compound	space group	system	method	remark	result
ordered Na1.25Li0.75O	P-43m	-	DFT-LDA	-	electron effective mass 0.42 mₑ
Li2CuAs	P63/mmc	-	DFT-LDA	-	V/N 14.1 A^3/atom
Sr2AlNbO6	Fm-3m	+1.6% uniaxial strain along [110], other dimensions held	HSE06+BSE	-	binding energy of the lowest zero-momentum exciton 0.719 eV; 589 nm refractive index with excitonic contributions included 2.198
LaAgCdSb2	P3m1	-	vdW-DF-cx	-	calculated lowest direct band-gap energy E_dir 0.476 eV
Mg2Si2P3Sb	C2	-	HSE06 hybrid DFT	-	calculated band-gap energy 1.62 eV
Sr2ScSbO6	R-3	-	HSE06 hybrid DFT	-	electron effective mass 0.61 mₑ
CuInBi	P63mc	on the lattice of AuInBi	PET-OMat-S (machine-learned potential)	without LO-TO splitting	top zone-centre optical mode 121 cm⁻¹
Sr2AlO3H	I4mm	-	HSE12s	-	calculated lowest direct band-gap energy E_dir 6.190 eV
Ti8PbGe3	Imm2	at 5 GPa	PET-MAD-S 1.6 (machine-learned potential)	-	lowest optical phonon frequency at Γ (imaginary shown as negative) 84.65 cm⁻¹
KTlIn2Cl4	P2/m	-	r2SCAN meta-GGA	-	lowest optical phonon frequency at Γ (imaginary shown as negative) -45.74 cm⁻¹; ε∞ (isotropic average) 3.919; n∞ (orientational average) 1.980
CuInSSe	I212121	-1.5% uniaxial strain along [001]	r2SCAN meta-GGA	-	V/N 22.8 A^3/atom
HgGa2S2Se2	C2	at 3 GPa	GW (G₀W₀@r2SCAN)	-	calculated lowest direct band-gap energy E_dir 2.490 eV